Q: What does DFT-r2SCAN give for ScAuP2 (P4/nmm)?
A: The states at the Fermi level is 0.31 per eV per atom.

Task: estimate the DFT-r2SCAN result for Zr2PtP (P21/m).
Answer: states at the Fermi level 0.43 per eV per atom

Task: estimate the DFT-r2SCAN result for CaIr3P2 (C2/m).
Answer: states at the Fermi level 0.30 per eV per atom

Task: estimate the DFT-r2SCAN result for FeCoP4 (P2/m).
Answer: states at the Fermi level 0.13 per eV per atom

Task: estimate the DFT-r2SCAN result for CePd2Sn2 (P21/m).
Answer: states at the Fermi level 0.57 per eV per atom

Task: estimate the DFT-r2SCAN result for La2AlGe2 (C2/c).
Answer: states at the Fermi level 0.49 per eV per atom

Task: estimate the r2SCAN+rVV10 result for Ni2GaTe3 (P-3m1).
Answer: states at the Fermi level 0.34 per eV per atom

Task: estimate the DFT-r2SCAN result for Ba2NiPt6P (R-3m).
Answer: states at the Fermi level 0.44 per eV per atom